Computed values

Calculations on Cl on O's site next to interstitial O in α-Al2O3 (R-3c) (charge 0, spin 1/2, about C1 symmetry, nucleus: Al with 7 O at 1.87 to 2.18 Å, 1.95 Å from the atom with the most spin) with DD-PBE0 on HSE06 geometries (remark: this charge is never the stable one; the isotropic part lacks core polarization) yield an isotropic ²⁷Al hyperfine coupling a of -33.3 MHz and an axial ²⁷Al hyperfine coupling b (A∥ = a + 2b) of -0.75 MHz.
Calculations on Hf on Al's site next to interstitial H in wurtzite AlN (P63mc) (charge +1, spin 1/2, about Cs symmetry, nucleus: Al with 4 N at 1.88 to 1.90 Å, 4.06 Å from the atom with the most spin) with PBEsol on HSE06 geometries (remark: this charge is never the stable one; the isotropic part lacks core polarization) yield an isotropic ²⁷Al hyperfine coupling a of 22.7 MHz and an axial ²⁷Al hyperfine coupling b (A∥ = a + 2b) of 2.29 MHz.